Computed values

When undoped ZnS (zincblende, F-43m) is measured, the band gap is 3.68 eV (300 K). When Si substituting for Zn in zinc-blende ZnS (F-43m) (1 in 16) is calculated with PBEsol, the computed widest gap near the Fermi level is 1.221 eV and the computed gap between filled and empty levels is 0.904 eV.
We ran HSE06 on a film with its surfaces parallel to the (101) planes of Ta₅W₄Zn (thickness ≈ 13 Å, indexed as {510} in the underlying cubic cell) and found that its computed band gap is 0.00 eV.